DFT results

(0001) Co2NbNi surface in R-3m, 12.3 Å slab
functional: PBEsol
avg. NN distance rNN: 2.478 Å
extent of the slab's atomic coordinates along the surface normal: 10.31 Å
shortest interatomic distance d_min: 2.419 Å

(001) CrGe2 surface in Pnma, 12.3 Å slab
functional: LDA
remark: doubtful: it includes the strain energy of another functional's geometry
surface energy per unit area: 2.25 J/m2

V3W2Mo3 in Immm, (100) surface, 7.7 Å film
functional: HSE06
theoretical band gap: 0.00 eV

In2Al2AsSb3 in P1, (010) surface, 8.8 Å film
functional: PBEsol
theoretical direct gap Eg,dir: 1.142 eV

S3Tl2Zr in P21/m, substitutional Ti impurity at the Zr site (Ti_Zr), 1 out of 4
functional: PET-MAD-S 1.6 (machine-learned potential)
remark: doubtful: it includes the strain energy of another functional's geometry
substitutional energy: 1.12 eV

O12Pb3SrTi4 in Amm2, substitutional Sb impurity at the Pb site (Sb_Pb) (site 1 of 3), 1 out of 6
functional: AM05
remark: doubtful: the moment doesn't fit the electron count, so bands are partly filled on this k-mesh
total magnetic moment per cell: 0.768 μ_B
maximum atom-resolved spin moment: 0.187 μ_B

(110) FeIr2Ni8 surface in C2/m, 6.8 Å slab
functional: PBEsol
density of states within about 0.2 eV of the Fermi energy: 1.524 states/eV per atom
spin polarisation in the vicinity of the Fermi level: -28.28 %
maximum atom-resolved spin moment: 2.941 μ_B

Au10SrZn2 in P-1, neutral Zn-on-Au antisite defect (Zn_Au) (14-fold site), periodic cell with 26 atoms
functional: HSE12s
density of states within about 0.4 eV of the Fermi energy: 0.246 states/eV per atom